layered hexagonal (held flat) AlN with Ca on 12.5% of the cation sites and compensating vacancies on 4.17% of the N sites, stress-free, one quasi-random Al42Ca6N46 cell / HSE06 on r²SCAN+rVV10 geometries (remark: this method missed its lab check) / computed energy gap (counting any defect levels) 1.2 eV
zircon (ZrSiO4), (F_O–P_Si) defect complex, charge -1, spin 1/2, about C1 symmetry, nucleus: O with 1 Si at 1.62 Å and 2 Zr at 2.12 to 2.33 Å, 2.33 Å from the atom with the most spin / PBEsol on HSE06 geometries (remark: this charge is never the stable one) / isotropic hyperfine parameter a for ¹⁷O -6.71 MHz / ¹⁷O anisotropic HFCC A_aniso (A∥ = A_iso + 2A_aniso) -0.70 MHz / ¹⁷O NQCC -2.59 MHz / net spin within the atom's Voronoi cell 0.011 electrons
oxygen vacancy with incorporated nitrogen near the interface between amorphous HfO2 and the amorphous InGaZn4O7 beneath it, within non-crystalline HfO2, 1.0 Å from interface no. 1 / TASK (remark: one site in one model; one charge is only metastable; a nearby site is lower; a lower state of another sort isn't counted; includes a wider rearrangement of the stack; the same calculation in HSE06 missed its lab check) / (+4/+3) charge transition level above the a-InGaZn4O7 VBM -0.11 eV
NH2/fluorinated anatase-TiO2(001), 4.7 nm⁻² terminal F, intact molecule, surface coverage 0.78 nm^-2 / rev-vdW-DF2//r²SCAN+rVV10 (remark: not checked against measurements; the real surface's reconstruction is left out) / electronic adsorption energy ΔE_ads, exothermic negative -0.96 eV
Rh diffusion along the (10-11)[1-210] symmetric tilt grain boundary in hcp Ru / DFT (r2SCAN) (remark: this method missed its lab check) / activation energy for diffusion along [1-210] (including any defect formation energy) 3.80 eV / activation energy for diffusion along [10-1-2] (including any defect formation energy) 4.37 eV / activation energy in the easiest direction minus the bulk value -1.36 eV / E_a,gb(min) − E_a,bulk + ΔE_seg -1.39 eV
single As atom adsorbed on clean GaAs(110) / r²SCAN+rVV10 / minimum adatom–Ga distance at the TS of the lowest-barrier hop 2.39 Å / saddle-point height over the outermost atom of the clean surface, lowest-energy hopping path 0.74 Å / Bader charge at the saddle point for the most favorable hop -0.12 e / magnitude of the adatom's Hirshfeld spin moment at the transition state of the lowest-barrier hop 0.64 μB
N3≡Si• dangling bond near the Si3N4/Al0.25Ga0.75N polar-face interfaces, 1.0 Å into the amorphous Si3N4 from interface 2, the N face, (000-1), of Al0.25Ga0.75N against Si3N4, total charge 0, reaction: Si-H + HCl → Si-Cl + H2 / r²SCAN+rVV10 + transition-state theory with a kT/h prefactor (remark: one path at one site in one model; not checked against measurements) / log10 of the ZPE-corrected forward rate constant in s⁻¹ at 125 °C 5.8 / log10 of the ZPE-corrected forward rate constant in s⁻¹ at 400 °C 8.9 / log10 k_−1 (k_−1 in s⁻¹, reverse step, ZPE-corrected) at 125 °C 4.8 / log10 k_−1 (k_−1 in s⁻¹, reverse step, ZPE-corrected) at 400 °C 8.4
amorphous Ga-Zn oxide (Ga:Zn = 1:5), Ga atom (bonded to 4 O; 2.46 Å from the defect) at interstitial H (charge +1; as a hydroxyl; nearest metals Zn at 2.4 Å, Ga at 2.5 Å, Zn at 2.6 Å, Ga at 2.6 Å and Zn at 2.8 Å) / DFT (r2SCAN) (remark: not checked against measurements; a learned potential made the glass; without the cell's charged background, about 0.2 eV higher per unit of positive charge; with the core hole its sign may differ) / Ga 1s binding energy shift in the initial-state approximation, relative to the Ga mean in the pristine film 0.19 eV / initial-state gallium 1s core-electron binding energy minus that of the same atom without the defect 0.48 eV
α-quartz SiO2(10-10) with 7.6 vicinal silanols per 100 Å², etch step (*O)3Si(OH) + HF(g) → (*O)2SiF(OH) + *OH (HF breaking the Si-O back bond, with a neighbouring group of the surface as the proton's relay), 1.31 nm² surface cell / RPBE//r²SCAN+rVV10 (remark: r2SCAN+rVV10 missed its lab check on barriers) / reaction barrier measured from the adsorbed initial state 2.80 eV / barrier height relative to the separated reactants 2.49 eV / activation energy of the reverse reaction 2.31 eV
reaction H2* → 2 H* on Al-terminated γ-TiAl(110) precovered with 7.3 I per nm², surface cell area 1.37 nm² / optB88-vdW//rev-vdW-DF2 (remark: not checked against measurements; the surface itself rearranges; the layer rearranges into a lower form than its reference; an adsorbed state may be short-lived; the search may have missed a lower arrangement of the layer; may include a further rebuilding of the surface) / reaction energy with each species adsorbed separately -1.74 eV
layered hexagonal Al0.75Sc0.25N co-doped with 8.33 cat% Zn and 8.33 cat% Ti, held flat, stress-free, Al28Sc12Ti4Zn4N48 SQS supercell, one configuration / HSE06 on r²SCAN+rVV10 geometries (remark: this method missed its lab check) / computed energy gap (counting any defect levels) 2.1 eV
aluminum arsenide, P_i, defects of charge -1 at 1×10²⁰ cm⁻³, 300 K, single-mode relaxation time approximation, no scattering by free electrons or holes / PBEsol (partly with r²SCAN force constants) + T-matrix and Boltzmann transport (remark: the same calculation in r2SCAN missed its lab check on dopants that give free carriers; the defect's scattering is probably a little low; from a small supercell, whose images affect the defect strongly) / phonon frequency at 50% cumulative lattice thermal conductivity 1.5 THz / cutoff phonon mean free path for 50% accumulation of κ_lat 160 nm
cubic boron nitride, H_i, total magnetic moment 1 μB for q = 0 and 0 μB for q = -1, metastable configuration at q = -1 / DFT (r2SCAN) (remark: such values missed their lab check) / energy released on relaxing charge state 0 from the equilibrium geometry of charge state -1 to its own 1.04 eV / Huang–Rhys factor S for relaxation in charge state 0 from the geometry of charge state -1 8.4 / ħΩ (charge 0, 0/-1 configuration coordinate) 118 meV / energy released on relaxing charge state -1 from the equilibrium geometry of charge state 0 to its own 0.72 eV / Huang–Rhys factor S for relaxation in charge state -1 from the geometry of charge state 0 6.0 / ħΩ (charge -1, 0/-1 configuration coordinate) 114 meV
gallium nitride, (Cd_Ga–Zn_Ga) defect complex, M_tot = 2 μ_B at q = 0, M_tot = 1 μ_B at q = -1 / DFT (r2SCAN) (remark: depends on the cell's size; such values missed their lab check) / energy released on relaxing charge state 0 from the equilibrium geometry of charge state -1 to its own 0.17 eV / Huang–Rhys factor S for relaxation in charge state 0 from the geometry of charge state -1 2.3 / ħΩ (charge 0, 0/-1 configuration coordinate) 32 meV / energy released on relaxing charge state -1 from the equilibrium geometry of charge state 0 to its own 0.17 eV / Huang–Rhys factor S for relaxation in charge state -1 from the geometry of charge state 0 2.4 / ħΩ (charge -1, 0/-1 configuration coordinate) 37 meV
cubic Sc2O3 (Ia-3), interstitial Co / DD-RSH-CAM (remark: a lower state may be missing; less sure for a partly filled d or f shell; the host's gap may be too wide; this method missed its lab check) / transition level ε(3+/2+) measured from the VBM 1.18 eV / transition level ε(3+/2+) measured down from the CBM 6.10 eV / transition level ε(2+/+) measured from the VBM 4.59 eV / transition level ε(2+/+) measured down from the CBM 2.69 eV
excess argon atom in a-Ta2N, in one cell, at the most stable site, with nearby atoms Ta 2.65, Ta 2.84, N 2.88, N 2.89, Ta 2.93, N 3.02, Ta 3.10, Ta 3.13, Ta 3.23 Å away / DFT (r2SCAN) (remark: a most stable site has a host atom moved to another place, and a lower one may have been missed; a learned potential made the glass) / Ar Bader charge -0.16 e / Ar partial volume (approx.) 24.4 Å3 / largest single-atom displacement in the host matrix (species: N) 3.07 Å